{"formula": "NiGe", "sg": "Pnma, no. 62", "case": "MnP-type structure, axes b < a < c, in tension along [001], other stresses relaxed", "xc": "r2SCAN", "interatomic distance for the most elongated Ni–Ni neighbor pair under 7.5% tensile strain [angstrom]": 3.075, "interatomic distance for the most elongated Ni–Ni neighbor pair under 8.1% tensile strain [angstrom]": 3.102, "interatomic distance for the most elongated Ni–Ni neighbor pair under 8.5% tensile strain [angstrom]": 3.119, "interatomic distance for the most elongated Ni–Ni neighbor pair under 8.8% tensile strain [angstrom]": 3.139, "interatomic distance for the most elongated Ni–Ni neighbor pair under 9.1% tensile strain [angstrom]": 3.187, "interatomic distance for the most elongated Ni–Ni neighbor pair under 9.4% tensile strain [angstrom]": 3.557}